Crystal  Space group  Case  Method  Result
K2TiTaS4  P63/mmc, no. 194  double counting: fixed, bands: pbesol, kelvin: 600  PBEsol+DMFT at 600 K with a fixed double counting, paramagnetic  DMFT spectral gap in the paramagnetic state 0.0 eV; DMFT mass enhancement 1.50; Sommerfeld coefficient γ per formula unit from DMFT 12.5 mJ/(mol K²); largest dynamically screened local magnetic moment along a single axis in the paramagnetic phase (DMFT) 0.40 Bohr magnetons; maximum DMFT instantaneous local moment √⟨m_z²⟩ 1.56 Bohr magnetons
FeAu2  I4/mmm, no. 139  -  PBEsol+DMFT at 600 K with a fixed double counting, paramagnetic  DMFT spectral gap in the paramagnetic state 0.0 eV; maximum DMFT instantaneous local moment √⟨m_z²⟩ 2.84 Bohr magnetons; largest dynamically screened local magnetic moment along a single axis in the paramagnetic phase (DMFT) 2.71 Bohr magnetons